We ran LAK + Landauer transport on Si at the Σ17 (410)[001] symmetric tilt grain boundary in fcc Cu (substituting for Cu, 1.26 solute atoms per nm²) (remark: the same calculation in r2SCAN missed its lab check on pure metals' clean boundaries; may not be converged) and found that its segregation-induced change in GB specific resistance is 0.052 fΩ m², its RA is 0.186 fΩ m², its average electron reflection coefficient is 17.4 % and its Landauer conductance per unit cross-sectional area is 0.9358 ×10¹⁵ S/m².
When the S impurity in a Σ13 [-111](431) symmetric tilt boundary of BCC Mo (interstitial dopant, areal concentration 3.95×10¹⁸ m⁻²) is calculated with LAK + Landauer transport (remark: the same calculation in r2SCAN missed its lab check on pure metals' clean boundaries; may not be converged), the segregation-induced change in GB specific resistance is 0.176 fΩ m², the RA is 1.04 fΩ m², the average electron reflection coefficient is 54.1 % and the Landauer conductance per unit cross-sectional area is 0.5213 ×10¹⁵ S/m².
When Cl on the Ni site at the Σ3 (112)[1-10] symmetric tilt grain boundary of CsCl-type NiAl (GB solute coverage = 2.49 atoms nm⁻²) is calculated with PBEsol + Landauer transport (remark: the same calculation in r2SCAN missed its lab check on pure metals' clean boundaries; the solute changed the boundary's structure), the segregation-induced change in GB specific resistance is 0.485 fΩ m², the RA is 0.765 fΩ m², the average electron reflection coefficient is 44.6 % and the Landauer conductance per unit cross-sectional area is 0.5823 ×10¹⁵ S/m².
We ran PBEsol + Landauer transport on F guest atoms at the symmetric (10-11)[1-210] tilt boundary of hcp Ru (replacing Ru, 7.6 solute atoms per nm²) (remark: the same calculation in r2SCAN missed its lab check on pure metals' clean boundaries; the solute changed the boundary's structure) and found that its segregation-induced change in GB specific resistance is 0.457 fΩ m², its RA is 0.741 fΩ m², its average electron reflection coefficient is 54.5 % and its Landauer conductance per unit cross-sectional area is 0.7356 ×10¹⁵ S/m².
We ran LAK + Landauer transport on the B-doped Σ3 (112)[1-10] symmetric tilt grain boundary of fcc Rh (interstitial dopant, areal concentration 2.83×10¹⁸ m⁻²) (remark: the same calculation in r2SCAN missed its lab check on pure metals' clean boundaries; may not be converged) and found that its segregation-induced change in GB specific resistance is 0 fΩ m², its RA is 0.347 fΩ m², its average electron reflection coefficient is 44.7 % and its Landauer conductance per unit cross-sectional area is 1.287 ×10¹⁵ S/m².
We ran r²SCAN + Landauer transport on Ni on the Ru site at the Σ3 (111)[1-10] symmetric tilt grain boundary of CsCl-type RuAl (GB solute coverage = 3.24 atoms nm⁻²) (remark: this method missed its lab check on pure metals' clean boundaries; the solute hardly binds there; the solute's site lies off the boundary plane; may not be converged) and found that its segregation-induced change in GB specific resistance is -0.32 fΩ m², its RA is 1.19 fΩ m², its average electron reflection coefficient is 62.2 % and its Landauer conductance per unit cross-sectional area is 0.5239 ×10¹⁵ S/m².
When Sc substituting for Al at the Σ5 (310)[001] symmetric tilt grain boundary in L12 Al3Sc (GB solute coverage = 1.89 atoms nm⁻²) is calculated with r²SCAN + Landauer transport (remark: this method missed its lab check on pure metals' clean boundaries; may not be converged), the segregation-induced change in GB specific resistance is 0.19 fΩ m², the RA is 1.98 fΩ m², the average electron reflection coefficient is 53.4 % and the Landauer conductance per unit cross-sectional area is 0.2696 ×10¹⁵ S/m².